r2SCAN molecular dynamics run on rearranged form of amorphous SiO2 with F, recoil ejection of F from the surface, single recoil event of 8.741 eV, outermost F knocked outward at 0° to the surface normal, 1 F-Si bond to the substrate, 1.45 nm² supercell at 0 K (remark: a learned potential made the glass) finished: atomic-sphere-projected spin magnetic moment of the fluorine at 5.93 fs into the trajectory = 0.00 μB, atomic-sphere-projected spin magnetic moment of the fluorine at 12.92 fs into the trajectory = 0.00 μB, atomic-sphere-projected spin magnetic moment of the fluorine at 21.68 fs into the trajectory = 0.30 μB, atomic-sphere-projected spin magnetic moment of the fluorine at 32.79 fs into the trajectory = 0.55 μB, atomic-sphere-projected spin magnetic moment of the fluorine at 46.16 fs into the trajectory = 0.61 μB, atomic-sphere-projected spin magnetic moment of the fluorine at 61.28 fs into the trajectory = 0.60 μB
PBEsol ΔSCF on r2SCAN+rVV10 geometries run on bare Cu(111), F atom (bonded to I, and to Cu of the surface; F-I 2.13 Å, F-surface Cu 2.12 Å; one of 2 alike) of intact adsorbed IF5, coverage 1.14 per nm² (remark: its lab check passed, but had no case like this; partly dissociated, with a bond stretched by over 18%) finished: binding energy of the F 1s photoemission line (zero at the Fermi level, calibrated using one measured line) = 683.30 eV
a collision-limit estimate on ωB97M-V//PBE0-D3(BJ) run on gas-phase reaction HfBr(OMe)3 → Hf(OMe)3 + Br (remark: not checked against measurements) finished: maximum possible log10 k∞ at 200 °C, k∞ in s⁻¹ = -30.5, maximum possible log10 k∞ at 300 °C, k∞ in s⁻¹ = -21.9, maximum possible log10 k∞ at 400 °C, k∞ in s⁻¹ = -15.8
LAK on r2SCAN geometries run on amorphous phase of InGaZnO4 (3 K/ps quench), O atom (neighbours Ga at 1.81 Å (which has 3 O), In at 2.15 Å (6 O), In at 2.23 Å (5 O); 2.15 Å from the defect) at an O vacancy (charge +1; the missing O was bonded to 2 In, 1 Ga and 1 Zn; nearest metals Ga at 1.5 Å, Zn at 2.0 Å, In at 2.1 Å, In at 2.6 Å and Zn at 3.3 Å) (remark: not checked against measurements; a learned potential made the glass; this form is never the stable one in HSE06) finished: isotropic hyperfine interaction constant of the ¹⁷O nucleus = -61.0 MHz, principal ¹⁷O hyperfine coupling constant of smallest magnitude = -41.0 MHz, oxygen-17 principal hyperfine parameter A of intermediate magnitude = -41.0 MHz, ¹⁷O hyperfine tensor eigenvalue of greatest magnitude = -102 MHz
r2SCAN meta-GGA run on fluorine interstitial (F_i) in a-In-Ga-Zn-O with In:Ga:Zn = 1:3:2, q = -1, fluoride, d(F–Zn) = 1.97 Å, 2.03 Å, 2.15 Å (remark: a learned potential made the glass) finished: harmonic frequency of the defect's highest localized mode with the host clamped = 434 cm^-1, Bader charge q_Bader of that F = -0.80 e
RPBE//rev-vdW-DF2 run on the reaction TiCl4* → TiCl3* + Cl* on N/Ti-terminated TiN(100) finished: activation energy from the adsorbed reactant = 1.13 eV, E_TS relative to the gas-phase reactant = -0.95 eV
r2SCAN+rVV10 run on Mg and W co-doped wurtzite AlN (12.5% and 4.17% of cation sites, respectively), unstressed, disorder represented by a single Al40Mg6W2N48 quasirandom cell (remark: this method missed its lab check) finished: ε_∞ perpendicular to c = 4.52, high-frequency dielectric constant parallel to the c axis = 4.89
ωB97M-V//ωB97X-D3(BJ) run on gas-phase dissociation SnMe3(OSiH3)⁺ → SnMe3 + SiH3O⁺ (rearranged) (remark: not checked against measurements) finished: dissociation energy at 0 K = 1.54 eV
r2SCAN meta-GGA run on tetragonal barium titanium oxide, As_O, at the 1b Wyckoff position with 2 Ti nearest neighbours, average distance 2.05 Å (remark: the perfect host is probably unstable at 0 K) finished: net atomic charge of As from Bader analysis, defect charge state +5 = 1.51 e, net atomic charge of As from Bader analysis, defect charge state +3 = 0.66 e, net atomic charge of As from Bader analysis, defect charge state 0 = -0.80 e, net atomic charge of As from Bader analysis, defect charge state -1 = -1.09 e
DFT-LDA run on anatase TiO2:Zr (1 Zr_Ti per 8 f.u.), (101) film at -2% biaxial strain, space group Cm, the ideal anatase cell's axes (remark: not checked against measurements; includes local shifts around the defects) finished: average polar shift of Ti in the a direction = 0.023 Å, mean polar displacement Δ_Ti along b = 0.000 Å, mean polar displacement Δ_Ti along c = 0.001 Å, ionic polarisation using formal charges = 1.6 μC cm⁻²
DD-RSH-CAM run on α-arsenic(III) selenide, Ge_Se, site 4e (2 × As, mean bond length 2.43 Å) finished: highest stable charge q = 2 e, lower limit of the stable charge states = -2 e
rev-vdW-DF2//r2SCAN+rVV10 run on clean InN(10-10) surface, reaction Be (adatom) + In (top layer) → Be (top layer) + In (adatom) (incorporation of an adatom), lateral cell area of 1.61 nm² (remark: not checked against measurements; a carrier lies partly on the slab's underside) finished: energy of incorporation, negative when favorable = -1.58 eV
PBEsol on HSE06 geometries run on ordered Hf0.5Zr0.5O2 (Pc, monoclinic), V_O, polar orthorhombic phase, Hf and Zr in alternate (001) planes, charge +1, spin 1/2, on the O site with 1 Hf and 2 Zr at a mean 2.11 Å, about C1 symmetry, nucleus: O with 2 Zr at 2.11 to 2.36 Å and 2 Hf at 2.18 to 2.19 Å, 4.5 Å from the atom with the most spin finished: ¹⁷O hyperfine coupling (A_xx + A_yy + A_zz)/3 = -8.36 MHz, ¹⁷O dipolar hyperfine coupling T (A∥ = a_iso + 2T) = -3.59 MHz, electric quadrupole interaction constant eQV_zz/h of O-17 = -0.85 MHz, Voronoi spin population of the atom = 0.059 electrons
HSE06 ΔSCF on r2SCAN geometries run on amorphous oxide with a metal composition of In:Ga:Zn = 2:1:2, In atom (neighbours O at 2.06, 2.11, 2.27 and 2.46 Å; H at 1.70 Å; nearest metal Ga at 3.28 Å; 1.7 Å from the defect) at an O vacancy holding one H (charge -1; as H on metal; the missing O was bonded to 3 In and 1 Ga; nearest metals Ga at 1.6 Å, In at 2.2 Å, In at 2.4 Å, In at 2.5 Å and Ga at 3.4 Å) (remark: not checked against measurements; a learned potential made the glass; it may ionize in a larger cell; metals trap two of the electrons, and in HSE06 such forms are almost never as stable as charge +1; includes a lasting rearrangement of the glass; without the cell's charged background, about 0.2 eV higher per unit of positive charge) finished: indium 3d core-level binding energy minus its mean value in the film without defects = -0.28 eV
DD-PBE0 on HSE06 geometries run on 4H-carborundum, (N_C–O_i) defect complex, 4H polytype, charge 0, spin 1/2, on the quasi-cubic site of C, about Cs symmetry, nucleus: C with 4 Si at 1.88 to 1.91 Å, 3.51 Å from the atom with the most spin, mean of 2 alike (remark: this charge is never the stable one) finished: A_iso(¹³C) = 19.2 MHz, dipolar part of the ¹³C hyperfine interaction, (A∥ − A_iso)/2 = 0.25 MHz, Voronoi spin population of the atom = 0.004 electrons
B2GP-PLYP-D3(BJ)//ωB97X-D3(BJ) run on the gas-phase dissociation SnMe3(iPr) → SnMe2(iPr) + CH3 (remark: not checked against measurements) finished: BDE(0 K) = 2.91 eV
r2SCAN meta-GGA run on amorphous GaZnO_x (Ga/Zn = 2/1), O atom (bonded to 1 Ga and 2 Zn; 3.36 Å from the defect) at interstitial H (charge -1; as a hydroxyl; nearest metals Zn at 2.6 Å, Zn at 2.6 Å, Zn at 2.6 Å, Zn at 2.7 Å and Zn at 2.7 Å) (remark: not checked against measurements; a learned potential made the glass; metals trap two of the electrons, and in HSE06 such forms are almost never as stable as charge +1; includes a lasting rearrangement of the glass; without the cell's charged background, about 0.2 eV higher per unit of positive charge; with the core hole its sign may differ) finished: O 1s binding energy shift in the initial-state approximation, relative to the O mean in the pristine film = -1.06 eV, ΔE_B(O 1s, initial state) with respect to the same site in the defect-free cell = -0.63 eV
r2SCAN+rVV10//rev-vdW-DF2 run on the reaction NH3* + I* → NH2* + HI* on Al-terminated Al3Ta(110) (remark: the same calculation in rev-vdW-DF2 missed its lab check; a lower minimum lies just before the saddle) finished: E_a relative to separately adsorbed reactants = 1.53 eV
ωB97M-V//r2SCAN+rVV10 run on amorphous HfO2 with 6.7 OH per 100 Å² of surface, reaction O-H* + SiPh(OMe)3 → O-SiPh(OMe)2* + MeOH (SiPh(OMe)3 = trimethoxy(phenyl)silane), slab cell with a surface area of 1.19 nm² (remark: r2SCAN+rVV10 missed its lab check on barriers; includes a surface proton's move; one patch of a glass that a learned potential made; the saddle covers only part of the step) finished: activation energy from the adsorbed state = 0.75 eV
r2SCAN meta-GGA run on amorphous In-Ga-Zn oxide (In:Ga:Zn = 4:2:3), O atom (bonded to 4 In; to 3 In and 1 Zn without the defect; 3.71 Å from the defect) at an O vacancy holding one H (charge +1; as H on metal; the missing O was bonded to 2 In and 2 Ga; nearest metals Ga at 1.8 Å, Ga at 2.1 Å, In at 2.5 Å, In at 2.5 Å and Zn at 3.2 Å) (remark: not checked against measurements; a learned potential made the glass; without the cell's charged background, about 0.2 eV higher per unit of positive charge; with the core hole its sign may differ) finished: O 1s binding energy shift in the initial-state approximation, relative to the O mean in the pristine film = 0.01 eV, ΔE_B(O 1s, initial state) with respect to the same site in the defect-free cell = 0.35 eV
PBE0-D3(BJ) run on gas-phase reaction GaCl2(NH2) → GaCl(NH2) + Cl finished: Ga-Cl bond length to the leaving ligand in the reactant = 2.115 Å, total Wiberg-Mayer bond order to the dissociating ligand = 0.97, relaxed force constant of the bond that breaks = 256 N/m, total Bader charge of the departing ligand in the reactant complex = -0.58 e, D_e to unrelaxed fragments = 428 kJ/mol
ωB97M-V with measured sublimation enthalpies and rev-vdW-DF2's formation energy of the solid run on reaction NbCp(CO)4(g) + 2 SiH3CH3(g) → NbSi2(s) + 5/3 CH3CCH(g) + 4 CO(g) + 7/6 H2(g) + 2 CH4(g) (remark: this method missed its lab check) finished: Δ_rH(298 K) = 1.44 eV
DD-RSH-CAM run on gallium(III) antimonide (GaSb), Ti_Ga (remark: an unsure finite-size correction; this method missed its lab check on levels) finished: zero-phonon transition energy for electron capture by the q = 0 defect = 0.57 eV, relaxation energy for electron capture in charge state 0 = 0.08 eV, PL peak position for radiative electron capture by the 0 charge state = 0.49 eV, FWHM at 300 K of the luminescence from electron capture by a centre of charge 0 = 0.15 eV
r2SCAN + Boltzmann transport with a constant relaxation time run on Li5Tl2 (R-3m, rhombohedral), r2SCAN-relaxed structure (remark: this method missed its lab check on Hall coefficients for a constant mean free path; a component's sign depends on the scattering that is assumed) finished: low-field Hall coefficient R_0 for H ∥ a at T = 295 K = -0.631 ×10⁻¹⁰ m³/C, ordinary Hall resistivity per unit field ρ_H/B at 295 K for weak B along c (negative for electron-like conduction) = 1.88 ×10⁻¹⁰ m³/C, 295 K ordinary Hall coeff. (low field, avg. over directions, − for electrons, + for holes) = 0.207 ×10⁻¹⁰ m³/C